| crystal | system | theory | remark | log10 of the permeability in mol/(m s Pa) (dilute gas, 25 °C, median over 5 cells) |
|---|---|---|---|---|
| amorphous SiO2 of ordinary density, built by bond switching | one Cl2 molecule | transition-state theory on PBE0-D3(BJ) on r²SCAN+rVV10 geometries | not checked against measurements; the glass is a bond-switching model; may hold only below about 10^4 Pa; uncertain by an order of magnitude or more; a real film may be far more permeable | -43.7 |